First-principles data

r²SCAN on HSE06 geometries predicts that Fe on Ga's site next to In on Ga's site in wurtzite GaN (space group P63mc) (charge 0, spin 5/2, about Cs symmetry, nucleus: Ga with 4 N at 1.94 to 1.95 Å, 3.24 Å from the atom with the most spin, mean of 2 alike) (remark: the isotropic part lacks core polarization; in a test radical the isotropic part was over 25% off the all-electron value) has an isotropic hyperfine parameter a(⁶⁹Ga) of 7.41 MHz and a ⁶⁹Ga anisotropic hyperfine parameter b (A∥ = a + 2b) of 0.97 MHz.